An In atom (bonded to 4 O at 2.06 to 2.14 Å) in indium zinc oxide (amorphous, 5 In per 1 Zn) (melt-quench model no. 5, without defects) was studied in r2SCAN with semicore states (remark: such values missed their lab check, which had only other elements; a learned potential made the glass), where its C_Q(¹¹⁵In) equals 403 MHz.

An In atom (bonded to 6 O; to 5 O without the defect; 2.58 Å from the defect) at interstitial H (charge +1; as a hydroxyl; nearest metals In at 2.6 Å, In at 2.6 Å, In at 2.8 Å, Ga at 2.8 Å and Ga at 3.0 Å) in indium gallium oxide (amorphous, 2 In per 1 Ga) was studied in r²SCAN (remark: such values missed their lab check, which had only other elements; a learned potential made the glass), where its C_Q(¹¹⁵In) equals -291 MHz and its ηQ equals 0.74.